1. La₆SbBi₅ [#12], +0.75% [100] uniaxial strain: MACE-MPA-0 (machine-learned potential) strain energy Es 0.438 meV/atom, uniaxial stress (+ tensile, − compressive) 0.507 GPa
2. Cu₃SbTe₄ [#25], Amm2 configuration: r2SCAN (remark: doubtful: it includes the strain energy of another functional's geometry) E − E(I4̄2m ordering) 49.41 meV/atom
3. Co₃RhNi₂ [#156]: MACE-MPA-0 (machine-learned potential) min. optical phonon freq. at Γ (imag. as negative) 71.86 cm⁻¹
4. GdSCl [#129]: r2SCAN highest spin magnetic moment among all atomic sites 6.767 μ_B
5. Ag₃Pd₂Sn [#5], at p = 7.5 GPa: r2SCAN DOS within ~0.2 eV of EF 0.308 states/eV per atom
6. Ba2CuFeO3S [P4/nmm], -1.2% biaxial strain in the (100) plane: LDA total magnetic moment per atom 0.56 μB/atom
7. Ta₂MoTe₃S₃ [#8]: r²SCAN+D3(BJ) enthalpy of formation -0.75 eV/atom
8. Zr₃C₂ [#127]: HSE06 bulk modulus B 178 GPa
9. TiFe₂Cd [#123]: MACE-MPA-0 (machine-learned potential) cell volume per atom 14.4 Å^3/atom
10. BaCa3Se4 [Cmmm]: PBEsol (remark: without LO-TO splitting) highest phonon wavenumber at q = 0 (without LO–TO splitting) 227 cm⁻¹
11. CaZrSO₆ [#149]: r2SCAN elastic modulus C33 129.3 GPa, elastic modulus C44 42.65 GPa, ν (Hill average) 0.300, polycrystalline longitudinal sound velocity 6.981 km/s, isotropic aggregate VS 3.730 km/s, elastic Debye temperature θD 540.4 K
12. TiNiAgAl [F-43m]: r²SCAN+rVV10 enthalpy of formation -0.17 eV/atom
13. PbCuTiH6 [F-43m]: PET-OMat-S (machine-learned potential) cell volume per atom 11.1 Å^3/atom
14. BN (boron nitride) [#216]: PBEsol CBM effective mass 0.38 m0
15. KBaP [#216]: r2SCAN (remark: doubtful) direction-averaged hole mass mh (harmonic mean) 1.331 m0
16. BeCdSiO₄ [#82]: DD-RSH-CAM theoretical bandgap energy 6.74 eV